{"compound": "the reaction CH2C(CH2)NH* → CH2C(CH2)N* + H* on Si-terminated NiSi2(111)", "method": "r2SCAN+rVV10//rev-vdW-DF2", "remark": "not checked against measurements", "reaction energy E_rxn, non-interacting separate adsorbates [eV]": 0.38}
{"compound": "amorphous InGaZnO4 of low density (4.75 g/cm³)", "system": "Zn atom (neighbours O at 1.92, 1.97 and 2.00 Å; H at 1.65 Å; nearest metal Zn at 2.78 Å; 1.65 Å from the defect) at an O vacancy holding two H (charge 0; as two H on metals; the missing O was bonded to 1 Ga and 2 Zn; nearest metals Ga at 1.8 Å, Zn at 2.0 Å, Zn at 2.8 Å, In at 2.9 Å and Ga at 3.7 Å)", "method": "r²SCAN", "remark": "not checked against measurements; a learned potential made the glass; with the core hole its sign may differ", "Zn 1s XPS binding energy shift (initial-state approximation) referenced to the mean of all Zn sites in the defect-free film [eV]": 0.43, "initial-state contribution to the Zn 1s binding energy shift, referenced to the same atom with no defect present [eV]": 0.59}
{"compound": "gaseous AlF3", "system": "name: aluminium trifluoride", "method": "ωB97M-V without VV10//ωB97X-D3(BJ)", "remark": "not checked against measurements", "static electronic polarizability (α_xx + α_yy + α_zz)/3 [Å3]": 3.11}
{"compound": "amorphous In-Ga-Zn oxide (In:Ga:Zn = 1:2:1)", "system": "O atom (bonded to 1 In and 2 Ga; 2.84 Å from the defect) at an O vacancy holding one H (charge -1; as H on metal; the missing O was bonded to 1 In, 1 Ga and 1 Zn; nearest metals In at 2.0 Å, Zn at 2.1 Å, Ga at 2.6 Å, Ga at 3.2 Å and Zn at 3.5 Å)", "method": "LAK on r2SCAN geometries", "remark": "such values missed their lab check; a learned potential made the glass; metals trap two of the electrons, and in HSE06 such forms are almost never as stable as charge +1; includes a lasting rearrangement of the glass", "¹⁷O quadrupolar coupling constant C_Q [MHz]": 4.41}
{"compound": "GaN", "system": "As_N-As_N associate, in its lowest form at each charge", "method": "r²SCAN", "remark": "not checked against measurements", "relaxation volume (charge state +1, electron reservoir at the VBM) [Å3]": 33.6, "relaxation volume for q = +1, E_F at the CBM [Å3]": 39.4, "sensitivity of the defect formation energy to biaxial tensile strain in the (001) plane, charge state +1, electron chemical potential at the VBM [meV/%]": -572, "minimum ∂E_form/∂ε over orientations, uniaxial tension along [100] with lateral relaxation, charge state +1, Fermi level at E_v [meV/%]": -234, "formation energy change per unit tensile strain under [100] uniaxial stress, highest value over orientations, q = +1, E_F at the valence band maximum [meV/%]": -111}
{"compound": "organosilicate glass (SiCOH) with two methyl groups to three Si (modelled as Si27C18O45H54)", "system": "reaction Si-CH3 + HBr → Si-Br + CH4 of one molecule with one Si-CH3 bond, at one 1.83 Å bond picked as typical, with the attacked Si bonded to 3 O and 1 C, and the leaving C to 3 H and 1 Si at angles of 109°, 110° and 113° to the bond", "method": "r2SCAN+rVV10", "remark": "this method missed its lab check on reaction energies; the glass is a bond-switching model", "reaction energy (relative to the gas-phase molecule and pristine glass, by-product in the gas phase, negative if exothermic) [eV]": -0.93}
{"compound": "bare Si(001) slab with the (2×1) reconstruction", "system": "band of the scissor of PH2 bonded to Ge (one mode per cell) at the reacting site after the step PH3(g) → PH2* + H* (at the two atoms of one dimer (bare Ge and bare Ge)), 2.4 nm² cell", "method": "GGA-PBEsol", "remark": "not checked against measurements; the product may have lower forms; rough, from few k-points", "per-cell infrared absorption intensity summed over x and y in the surface plane [km/mol]": 34}
{"compound": "amorphous In-Ga-Zn oxide (In:Ga:Zn = 1:3:2)", "system": "Ga atom (neighbours O at 1.85, 1.88 and 1.89 Å; nearest metal Ga at 2.87 Å; 1.87 Å from the defect) with the most spin in its sphere at an O vacancy holding one H (charge 0; as H on metal; the missing O was bonded to 3 Ga; nearest metals Ga at 1.9 Å, Ga at 1.9 Å, Ga at 2.0 Å, Ga at 3.3 Å and Ga at 3.3 Å)", "method": "LAK on r2SCAN geometries", "remark": "a learned potential made the glass; it may ionize in a larger cell; this form is never the stable one in HSE06", "integrated s spin density within the atom's PAW sphere [electrons]": 0.190, "p-electron spin moment of the atom within its PAW sphere [electrons]": 0.131, "d spin density integrated over the atom's PAW sphere [electrons]": -0.003}
{"compound": "amorphous SiO2 with 4.1 OH per nm²", "system": "etch step (*O)3SiF + HCl(g) → (*O)2SiClF + *OH (HCl breaking the Si-O back bond), at a site where one Si atom starts bonded to F at 1.58, O at 1.60, O at 1.61, O at 1.63 Å, 1.45 nm² cell", "method": "HSE06-D3(BJ)//r2SCAN+rVV10", "remark": "r2SCAN+rVV10 missed its lab check on barriers; one patch of a glass that a learned potential made; one site of one small amorphous model; the reference surface relaxed to a lower form; the surface is metastable, as it has a lower form", "intrinsic barrier from the adsorbed state [eV]": 1.33, "transition state energy with respect to the separated reactants [eV]": 1.00, "activation energy of the reverse reaction [eV]": 1.74}
{"compound": "β-Si3N4(0001) with 6.0 NH2 and 6.0 NH per nm²", "system": "reaction N-AlCl2* + NH3 → N-AlCl(NH2)* + HCl (co-reactant's ligand exchange; following N-H* + AlCl3 → N-AlCl2* + HCl; the grafted Al is bonded to one N and two NH2 of the surface), 1.50 nm² cell", "method": "rev-vdW-DF2//r2SCAN+rVV10", "remark": "not checked against measurements", "adsorption energy before reaction (negative if bound) [eV]": -0.41, "reaction energy from separated reactants to separated products [eV]": 1.19, "E(separated products, best site found) − E(separated reactants) [eV]": 0.88, "energy of the adsorbed products relative to the separated reactants, before desorption [eV]": -0.11, "energy cost of desorbing the gaseous product from the surface [eV]": 1.30}
{"compound": "the reactant complex of the gas-phase ligand exchange InCl3 + Al(C2H5)3 → In(C2H5)Cl2 + Al(C2H5)2Cl", "system": "singlet", "method": "r2SCAN-D4//ωB97X-D3(BJ)", "remark": "not checked against measurements", "H(298 K) − ΣH(free reactants, 298 K) [kJ mol⁻¹]": -60.5}
{"compound": "bare W(110) slab", "system": "reaction [CH3O3S]* + HfCp(NMe2)3 → NMe2* + [CH3O3S]Hf(C5H5)(NMe2)2* (HfCp(NMe2)3 = (cyclopentadienyl)tris(dimethylamido)hafnium) at a full inhibitor layer of methanesulfonic acid (bound by MeSO3H → CH3SO3* + ½ H2; 6.1 per nm²), less one molecule per cell,, 1.48 nm² cell, gas at 10 Pa", "method": "transition-state theory on r2SCAN+rVV10", "remark": "not checked against measurements; a lower path may exist; from a constrained structure, not a true saddle; with estimated vibrations", "log10(ν / s⁻¹) of the reaction out of the adsorbed state at 250 °C": 8.2, "lg(k/s⁻¹) for the reaction starting from the adsorbed state, 250 °C": -45.6}
{"compound": "non-crystalline Ga2O3", "system": "O atom (of a hydroxyl; neighbours Ga at 1.94 Å (which has 5 O), Ga at 1.97 Å (5 O); H at 0.968 Å; 0.97 Å from the defect) at interstitial H (charge +1; as a hydroxyl; nearest metals Ga at 2.4 Å, Ga at 2.5 Å, Ga at 3.0 Å, Ga at 3.3 Å and Ga at 3.4 Å)", "method": "HSE06 ΔSCF on r2SCAN geometries", "remark": "a learned potential made the glass; without the cell's charged background, about 0.2 eV higher per unit of positive charge", "ΔE_B(O 1s) with respect to the pristine-film O average [eV]": 1.76}
{"compound": "the reaction CH3C(C)CHC(C)CH3* → CH3C(C)CH* + CH3CC* on Ru(0001) precovered with 9.8 O per nm²", "system": "1.02 nm² cell", "method": "rev-vdW-DF2", "remark": "this method missed its lab check on clean surfaces' barriers; the barrier may be too high, as the path starts above the reactants' lowest state", "E_TS − E_IS, with the adsorbed reactant as initial state [eV]": 2.58, "reverse activation energy relative to the separately adsorbed products [eV]": 1.46, "difference in gas-referenced transition-state energy between the covered and clean surfaces (covered − clean) [eV]": 2.53}
{"compound": "copper (111) (clean starting surface, added bromine coverage 1.5 nm⁻²)", "system": "recoil ejection of CuBr from the surface, kick along the outward normal to the group CuBr as a whole with ligands that it shared with its neighbours, which has 9 Cu-Cu and 2 Br-Cu bonds to the surface and whose Cu lies 2.02 Å below the highest atom, 0.66 nm² cell at 0 K, one trajectory after a recoil of 5.29 eV", "method": "r2SCAN molecular dynamics", "potential energy gain after 217.18 fs [eV]": 4.17, "potential energy gain after 282.95 fs [eV]": 4.47}
{"compound": "isolated Ru⁰–Ag⁰ atom pair", "system": "lowest electronic state found, relative to the separate atoms", "method": "scalar-relativistic MP2", "remark": "not checked against measurements", "interaction energy ΔE_int at 1.6 Å [eV]": 14.09, "interaction energy ΔE_int at 1.8 Å [eV]": 5.212, "interaction energy ΔE_int at 2 Å [eV]": 0.966, "interaction energy ΔE_int at 2.2 Å [eV]": -0.861, "interaction energy ΔE_int at 2.4 Å [eV]": -1.499}
{"compound": "CsCl-type RuAl(110) / C11b WSi2(110) junction", "system": "listed from the bottom up, matched at 11:8 surface cells, strained by up to 2.1%, each crystal's close-packed rows turned from the last one's by 13°", "method": "LAK + Landauer transport", "remark": "the same calculation in r2SCAN missed its lab check on sharp joins of pure metals; an idealized interface; sensitive to the cell, as the crystal has few channels", "AR [fΩ m²]": 10.6, "⟨R⟩ for electrons incident from the bottom RuAl [%]": 95.0, "mean electron reflection probability for incidence from the upper WSi2 [%]": 47.0, "area-normalised Landauer conductance, G/A [×10¹⁵ S/m²]": 0.06701}
{"compound": "single H2O inserted into amorphous In-Ga-Zn oxide (1:3:6 cation ratio) as an intact molecule or an OH pair", "system": "mean over sites beside voids, Fermi level at the conduction band minimum, against water vapour", "method": "r²SCAN", "remark": "a learned potential made the glass; not checked against measurements, and a related check on crystals missed; without dispersion", "formation energy (charge 0, as two hydroxyls) [eV]": -1.28, "formation energy (charge 0, as a whole molecule) [eV]": -0.84}
{"compound": "polar orthorhombic (Pca21) ZrO2 with Sb on 12.5% of the cation sites and compensating vacancies on 3.12% of the O sites", "system": "stress-free, one quasi-random Zr28Sb4O62 cell, lowest unconstrained path found for polarization reversal in 32 formula units", "method": "HSE06 on r2SCAN+rVV10 geometries", "calculated band gap (at the transition state) [eV]": 3.26}
{"compound": "the gas-phase dissociative electron attachment e⁻ + AlF2Br → AlFBr⁻ + F", "method": "r2SCAN-D4//ωB97X-D3(BJ)", "remark": "not checked against measurements", "thermodynamic energy threshold E_thr at 0 K [eV]": 4.38}
{"compound": "clean (010) face of orthorhombic NiSi (Pnma, shortest axis b)", "system": "surface Si atom (bonded to 4 Ni and Si, and to Si of the adsorbate; 0.1 Å above the adsorbate-free surface's top heavy atom) beside intact adsorbed SiH3, coverage 0.89 per nm²", "method": "r2SCAN on r2SCAN+rVV10 geometries", "remark": "the thin slab distorts; the surface is metastable, as it has a lower form; at best metastable, as a reacted form is lower", "Bader atomic charge q(Si) in the electronic ground state [e]": 0.29, "Bader atomic charge q(Si) in the core-hole final state, hole charge counted [e]": -0.78}
{"compound": "reaction 9 Cu(dmap)2(g) + 22 [Al(CH3)2Cl]2(g) → Cu9Al4(s) + 18 Al(dmap)(CH3)2(g) + 22 Al(CH3)Cl2(g) + 30 CH3(g)", "system": "dmap: 1-dimethylamino-2-propoxide", "method": "optB88-vdW//rev-vdW-DF2", "remark": "this method missed its lab check, putting depositions too far uphill", "electronic contribution to the reaction energy [eV]": 40.63, "Gibbs free energy change at 200 °C for gaseous reactants and products each at 1 bar [eV]": 8.71, "Gibbs free energy change at 300 °C for gaseous reactants and products each at 1 bar [eV]": 2.85, "Gibbs free energy change at 400 °C for gaseous reactants and products each at 1 bar [eV]": -2.95}
{"compound": "zircon-type O4SiZr", "system": "N_O, charge 0, spin 1/2, about Cs symmetry, nucleus: Si with 3 O at 1.62 Å and 1 N at 1.71 Å, 1.71 Å from the atom with the most spin", "method": "DD-PBE0 on HSE06 geometries", "remark": "the isotropic part lacks core polarization", "isotropic part of the ²⁹Si hyperfine tensor [MHz]": 33.9, "A_dip(²⁹Si) (A∥ = A_iso + 2A_dip) [MHz]": 1.05}
{"compound": "4H-CSi", "space_group": "P63mc", "system": "Al_Si, 4H polytype, hexagonal (h) Si site, charge -1", "method": "GGA-PBEsol", "separation between the aluminum atom and each of its 3 nearest carbon atoms [Å]": 1.97, "Al–C stretching force constant for the 3 nearest C neighbors [eV/Å²]": 9.1, "d(Al–C) for the 4th nearest C atom [Å]": 1.98, "bond-stretching force constant k between Al and its 4th closest C atom [eV/Å²]": 8.4}